Calculated properties

When interstitial Co (Coᵢ) in baddeleyite (O₂Zr) (most stable configuration on the diffusion path) is calculated with r2SCAN (remark: a rival form or path lies close; the supercell may bias an open shell's anisotropy; not checked against measurements), the lowest principal value of the elastic dipole tensor for q = +3, E_F = E_VBM (positive = expansive) is 1.0 eV, the intermediate principal value of the elastic dipole tensor (positive = expansive) for charge state +3, Fermi level at the VBM is 9.3 eV and the elastic dipole tensor, max. principal value (q = +3, E_F at VBM, > 0 for expansion) is 14.6 eV.

We ran HSE06 on substitutional Sn neighboring substitutional B (Sn(C)–B(C)) in C in Fd3̄m (lowest-energy structure taken separately for each charge) and found that its lowest eigenvalue of the elastic dipole tensor in charge state 0 (positive for lattice expansion) is 42.0 eV, its median of the three elastic dipole tensor eigenvalues for the defect with charge 0 (positive when the crystal tends to expand) is 55.2 eV and its highest principal component of the elastic dipole tensor, P_max (charge state 0, positive for expansion of the host) is 55.2 eV.

When an Y-for-Hf substitution neighboring an Y-for-Hf substitution (Y(Hf)–Y(Hf)) in HfO₂ in Pca2₁ (lowest-energy structure taken separately for each charge) is calculated with HSE06 (remark: the pair may not be bound; not checked against measurements), the lowest principal value of the elastic dipole tensor for q = -2, E_F = E_VBM (positive = expansive) is 14.7 eV, the intermediate principal value of the elastic dipole tensor (positive = expansive) for charge state -2, Fermi level at the VBM is 20.8 eV and the elastic dipole tensor, max. principal value (q = -2, E_F at VBM, > 0 for expansion) is 28.0 eV.

We ran HSEsol on a Ti-for-Ga substitution neighboring a Ca-for-Ga substitution (Ti(Ga)–Ca(Ga)) in β-Ga₂O₃ in C2/m (lowest-energy structure taken separately for each charge) (remark: not checked against measurements) and found that its lowest eigenvalue of the elastic dipole tensor in charge state 0 (positive for lattice expansion) is 13.0 eV, its median of the three elastic dipole tensor eigenvalues for the defect with charge 0 (positive when the crystal tends to expand) is 14.8 eV and its highest principal component of the elastic dipole tensor, P_max (charge state 0, positive for expansion of the host) is 17.9 eV.

When a Cl-for-O substitution neighboring a Ca-for-Al substitution (Cl(O)–Ca(Al)) in α-Al₂O₃ (lowest-energy structure taken separately for each charge) is calculated with HSE06 (remark: the supercell may bias an open shell's anisotropy; not checked against measurements), the lowest principal value of the elastic dipole tensor for q = +2, E_F = E_VBM (positive = expansive) is 27.9 eV, the intermediate principal value of the elastic dipole tensor (positive = expansive) for charge state +2, Fermi level at the VBM is 37.0 eV and the elastic dipole tensor, max. principal value (q = +2, E_F at VBM, > 0 for expansion) is 51.6 eV.

We ran HSE06 on Be on Si's site next to Cl on C's site in 4H-SiC in P63mc (in its lowest form at each charge) (remark: not checked against measurements) and found that its lowest principal value of the elastic dipole tensor for q = -1, E_F = E_VBM (positive = expansive) is 10.5 eV, its intermediate principal value of the elastic dipole tensor (positive = expansive) for charge state -1, Fermi level at the VBM is 13.6 eV and its elastic dipole tensor, max. principal value (q = -1, E_F at VBM, > 0 for expansion) is 16.0 eV.

When interstitial Pd (Pdᵢ) in argutite (GeO₂) (most stable configuration on the diffusion path) is calculated with HSE06 (remark: not checked against measurements), the lowest principal value of the elastic dipole tensor for q = +2, E_F = E_VBM (positive = expansive) is 16.1 eV, the intermediate principal value of the elastic dipole tensor (positive = expansive) for charge state +2, Fermi level at the VBM is 28.7 eV and the elastic dipole tensor, max. principal value (q = +2, E_F at VBM, > 0 for expansion) is 45.5 eV.

When a N vacancy defect neighboring a Mn-for-Ga substitution (Vac(N)–Mn(Ga)) in hexagonal GaN (lowest-energy structure taken separately for each charge) is calculated with HSE06 (remark: not checked against measurements), the lowest principal value of the elastic dipole tensor for q = +1, E_F = E_VBM (positive = expansive) is -8.0 eV, the intermediate principal value of the elastic dipole tensor (positive = expansive) for charge state +1, Fermi level at the VBM is 2.5 eV and the elastic dipole tensor, max. principal value (q = +1, E_F at VBM, > 0 for expansion) is 3.0 eV.